When SrSn₂Te₃ in P3̄m1 is calculated with DFT (r2SCAN), the directionally averaged hole effective mass (harmonic mean) is 0.173 m0. We ran rSCAN on Ba₂TiPbO₆ in Fm3̄m (remark: doubtful) and found that its directionally averaged hole effective mass (harmonic mean) is 1.214 m0. When Mg3Hf2ZrIr3In3 in Imm2 is calculated with HLE17 (remark: doubtful), the directionally averaged hole effective mass (harmonic mean) is 0.605 m0. When half-Heusler HfPtGe is calculated with DFT (LDA), the directionally averaged hole effective mass (harmonic mean) is 0.343 m0, the G_H is 68.19 GPa, the VRH-averaged elastic modulus E is 181.0 GPa, the C11 is 238.6 GPa and the C12 is 142.6 GPa. When SrPdO₃ in P6₃mc is calculated with r²SCAN+D3(BJ), the directionally averaged hole effective mass (harmonic mean) is 2.384 m0 and the maximum phonon frequency at Γ (simulation cell) is 639.6 cm^-1. When lithium indium oxide in R3m is calculated with TM (remark: doubtful), the directionally averaged hole effective mass (harmonic mean) is 1.102 m0. We ran DFT (r2SCAN) on YCuOSe in P4/nmm and found that its directionally averaged hole effective mass (harmonic mean) is 0.659 m0. When GaAlBiSb in Cc is calculated with r²SCAN+rVV10, the directionally averaged hole effective mass (harmonic mean) is 0.048 m0 and the formation energy referenced to the I4̄2d phases of GaAlBi₂ and GaAlSb₂ is 3.689 meV atom⁻¹. When bismuth niobate in Cmc2₁ is calculated with DFT-PBEsol, the directionally averaged hole effective mass (harmonic mean) is 1.458 m0. When Cs₂SnH₆ in Fm3̄m is calculated with DFT (r2SCAN), the directionally averaged hole effective mass (harmonic mean) is 1.467 m0. We ran optPBE-vdW on Bi₃SbSe₃Te₃ in R3m and found that its directionally averaged hole effective mass (harmonic mean) is 0.304 m0. When ordered Cs₀.₅Rb₁.₅Se in P4̄m2 is calculated with DFT (r2SCAN), the directionally averaged hole effective mass (harmonic mean) is 2.278 m0.